Calculated properties

RPBE run on boundary diffusion of Si in hcp Ru along the (10-12)[1-210] symmetric tilt boundary (remark: the same calculation in r2SCAN missed its lab check) finished: energy of Si in the substitutional position above its ground-state configuration there = 0.00 eV, energy of the Si–vacancy complex on Ru sites above the most stable Si configuration there = 1.15 eV, ΔE of the Si interstitial or interstitialcy vs. the most stable Si configuration there = 2.61 eV